When monoclinic Be1 Se1 Te3 Zn3 (Cm, #8) is calculated with PBEsol+D3(BJ), the hole effective mass (harmonic mean over directions) is 0.279 m₀.

When a (001) slab of cubic Cr4AlTe8 (chromium aluminum telluride) (F-43m, #216) (t_film = 11.1 Å) is calculated with HISS, the net spin moment is 0.86 μ_B/atom.

When pyroxene SrCoGe2O6 is calculated with PBEsol+DMFT, the largest local d moment surviving at long times in the paramagnet is 2.885 μB and the largest equal-time local magnetic moment of any d shell is 2.906 μB.

When the (001) surface of NbWB (Cmcm) (7.9 Å film) is calculated with r²SCAN+SOC, the workfunction is 3.84 eV.

When the (111) surface of Rb2ReI6 (Fm-3m) (6.5 Å film) is calculated with HSE06 (remark: not the ground state), the average nearest-neighbor distance is 2.966 angstrom, the height difference between the highest and lowest nuclei in the film is 3.190 angstrom and the smallest interatomic separation is 2.734 angstrom.

When Sb substituting for Pb in HPbOI (Pnma) (25% Sb) is calculated with PBEsol, the net spin magnetic moment per cell is 0.997 μB and the largest local magnetic moment (spin contribution) is 0.186 μB.

We ran BEEF-vdW on tetragonal Hf2Au2In intermetallic (P42/mnm, #136) and found that its N(E) within ~0.4 eV of E_F is 0.569 states/eV per atom.

We ran PBEsol on a (001)-oriented scheelite-type LiScF4 surface (t_film = 10.0 Å) and found that its conduction band minimum below the vacuum level is 3.07 eV.